compound; system; theory; remark; E(adsorbed products) − E(separated reactants) [eV]; ΔE_rxn (separated reactants → separated products) [eV]; by-product desorption energy [eV]
amorphous HfO2 with 6.7 OH per nm²; reaction O-H* + SiH3Cl → O-SiH3* + HCl, 1.19 nm² cell; ωB97M-V//r²SCAN+rVV10; "not checked against measurements; one patch of a glass that a learned potential made; other bonds change too"; -0.42; -0.16; 0.26